formula & space group & case & method & remark & result \\
\hline
amorphous oxide with a metal composition of In:Ga:Zn = 2:1:1 & - & Ga atom (neighbours O at 1.83, 1.87 and 1.92 Å; H at 1.60 Å; nearest metal In at 2.97 Å; 1.6 Å from the defect) at an O vacancy holding one H (charge +1; as H on metal; the missing O was bonded to 1 In, 1 Ga and 1 Zn; nearest metals Ga at 1.8 Å, In at 2.3 Å, Zn at 2.6 Å, Ga at 3.3 Å and Zn at 3.5 Å) & LAK on r2SCAN geometries & such values missed their lab check; a learned potential made the glass & quadrupole interaction constant C_Q of the ⁷¹Ga nucleus 21.5 MHz; asymmetry parameter of the nuclear quadrupole interaction 0.48 \\
nickel monosilicide & #62 & free-standing [100] NW (diameter 1.09 nm), 40-atom Ni$_{20}$Si$_{20}$ repeat unit, axial transport at 300 K, atomic-sphere projection & r2SCAN meta-GGA & partly reconstructed from the ideal cut & ballistic conductance fraction at undercoordinated sites 72.0 % \\
amorphous ternary oxide containing indium and gallium in a mole ratio of 1 to 2 & - & Ga atom (bonded to 4 O; 3.97 Å from the defect) at an O vacancy (charge +2; the missing O was bonded to 4 Ga; nearest metals Ga at 2.1 Å, Ga at 2.1 Å, Ga at 2.1 Å, Ga at 2.2 Å and Ga at 3.3 Å) & LAK on r2SCAN geometries & such values missed their lab check; a learned potential made the glass & quadrupole interaction constant C_Q of the ⁷¹Ga nucleus -11.8 MHz \\
Rh(cyclo[CH2CH2CHCHCH2CHCHCH]) adsorbed on Rh(111) & - & - & rev-vdW-DF2 & this method missed its lab check & formation energy, ΔE$_{form}$, using solid Rh, CH$_4$ gas and H$_2$ gas as references 7.37 eV \\